Calculated properties

compound  space group  case  theory  remark  binding energy to the dislocation (positive if they attract, charge 0) [eV]  binding energy to the dislocation (positive if they attract, charge +1) [eV]  binding energy to the dislocation (positive if they attract, charge -1) [eV]
cubic silicon  Fd$\bar{3}$m, cubic  N on an interstitial site at the Shockley partial with a 90° angle between Burgers vector and dislocation line, Burgers vector 1/6⟨112⟩, line along ⟨110⟩, glide plane (111), core structure: glide set, with the single-period reconstruction, one defect per 15.4 Å of line  r2SCAN  this method missed its lab check  2.25  2.00  2.39